Formula  Symmetry  Theory  Energy of formation [eV per atom]
Cu$_2$SiS$_3$  P2$_1$/c  r2SCAN meta-GGA  -0.51